At the r²SCAN+U level, Fe4 Mn3 O24 P6 [#2] shows a largest atomic moment of 4.27 μB, a magnetisation of 0.00 T and a lead of parallel spins over the best other order of -24.2 meV per magnetic atom. At the r²SCAN level, C3 Ta2 Zr2 [#12] shows a density of 10.09 g/cm³, an energy above competing phases of 7 meV/atom and a states at Fermi level of 0.29 per eV per atom. At the r²SCAN+U level, Co1 Li8 O6 [#185] shows a bulk modulus of 80 GPa. When Al2 F2 O4 Si1 (Pnma) is measured, the thermal conductivity is 23.4 W/(m K) (topaz, 273 K, natural mineral) and the thermal conductivity is 17.7 W/(m K) (topaz, along c). At the r²SCAN level, Al2 F2 O4 Si1 [#62] shows a lattice thermal conductivity along a at 300 K by the Boltzmann equation in r2SCAN of 26.52 W/(m K), a lattice thermal conductivity along b at 300 K by the Boltzmann equation in r2SCAN of 22.86 W/(m K), a lattice thermal conductivity along c at 300 K by the Boltzmann equation in r2SCAN of 25.45 W/(m K), a free path beyond which half of the heat is carried at 300 K by the Boltzmann equation in r2SCAN of 90.2 nm, a mean lattice thermal conductivity with one isotope of each element at 300 K by the Boltzmann equation in r2SCAN of 25.07 W/(m K) and a share of the heat-carrying phonons' scattering that is by four-phonon collisions at 300 K by the Boltzmann equation in r2SCAN of 2.4 %. According to r²SCAN, Nd2Ga2Ge [Cmcm] has a width of the hyperbolic range of photon energy of 0.00 eV, a chroma C* of 3, a lightness L* of 73, a redness a* of 0.00, a yellowness b* of -3 and a least plasma energy over polarisations of 1.20 eV. At the r²SCAN level, Cd1 Mg2 Se5 Zn2 [#44] shows a lattice thermal conductivity in its best direction at 300 K by the Boltzmann equation in r2SCAN of 8.27 W/(m K). At the strained cells' stresses (r²SCAN+rVV10) level, Sb1 Si1 Te3 [#148] (temperature: 300, bands: hse06, carriers: holes, doping: 19) shows a longitudinal modulus, as AMSET was given it of 43 GPa. In experiments on La2Sn2O7 (pyrochlore, Fd-3m), the band gap is 4.5 eV. According to HSE06, La2Sn2O7 [P21/c] has a calculated band gap of 3.6 eV. At the r²SCAN level, C1 K2 N2 [#12] shows a lattice thermal conductivity in its best direction at 300 K by the Boltzmann equation in r2SCAN of 3.10 W/(m K). At the PBEsol level, the (100) C1 P2 Sc6 surface [#14] shows a surface energy of 1.3 J/m2. According to linear response in r²SCAN, Cu2 Ti3 [#129] (spin-orbit: if heavy) has an electron-phonon coupling λ of 0.32. According to Eliashberg theory (on r²SCAN's linear response, with PBEsol's spin-orbit correction), Mo5 Ta7 [#123] (spin-orbit: if heavy) has a superconducting temperature by isotropic Eliashberg theory of 0.9 K, a superconducting temperature by anisotropic Eliashberg theory in r2SCAN, with any correction for spin-orbit coupling of 1.2 K, an electron-phonon coupling λ of 0.48, a logarithmic mean energy of the phonons that couple in r2SCAN, with any correction for spin-orbit coupling of 16.0 meV, a Sommerfeld coefficient γ in r2SCAN, with any correction for spin-orbit coupling of 33.39 mJ/(mol K²) and a London penetration depth without defects in r2SCAN, with any correction for spin-orbit coupling of 37 nm.